## Sc2ZrN3 (space group P-3m1)
rMS-RPBEl results
density of states within about 0.2 eV of the Fermi level: 0.167 states/eV per atom

## HfSSe (space group C2/m), on the lattice of PtSSe
DFT-LDA results
density of states within about 0.2 eV of the Fermi level: 0.083 states/eV per atom

## PtAu3 (space group C2/m), -1.2% biaxial strain in the (001) plane
r2SCAN+SOC results
density of states within about 0.2 eV of the Fermi level: 0.408 states/eV per atom
mean Fermi velocity: 7.291 10⁵ m/s

## Sn$_2$GePb$_5$ (space group Cmm2), +2% biaxial strain in the (001) plane
MS-PBEl results
density of states within about 0.2 eV of the Fermi level: 0.227 states/eV per atom

## PdPtCo$_2$Si$_2$ (space group P4mm)
vdW-DF-cx results
density of states within about 0.2 eV of the Fermi level: 0.775 states/eV per atom

## Al$_4$Ru$_5$W (space group P4/mmm)
OFR2 results
density of states within about 0.2 eV of the Fermi level: 0.738 states/eV per atom

## TaNbRu4Pt2 (space group I4/mmm)
r2SCAN+rVV10 results
density of states within about 0.2 eV of the Fermi level: 0.722 states/eV per atom

## ZnRhSr (space group P4/nmm)
sX-LDA results
density of states within about 0.2 eV of the Fermi level: 0.445 states/eV per atom

## Ga$_2$ZnLu (space group P4/mmm)
WC results
density of states within about 0.2 eV of the Fermi level: 0.265 states/eV per atom
mean Fermi velocity: 9.294 10⁵ m/s

## MoTaS$_3$Te (space group P3m1), -2% biaxial strain in the (0001) plane
r2SCAN+SOC results
remark: doubtful: a missing or small moment may come from starting with too little spin, or none
density of states within about 0.2 eV of the Fermi level: 0.692 states/eV per atom
largest spin moment on one atom: 0.031 μB

## AlCdBa (space group I4/mmm), on the lattice of BaMgAl
GGA-PBEsol results
density of states within about 0.2 eV of the Fermi level: 0.642 states/eV per atom

## InZrHf$_2$ (space group P4/mmm)
TM results
density of states within about 0.2 eV of the Fermi level: 0.857 states/eV per atom
mean Fermi velocity: 3.415 10⁵ m/s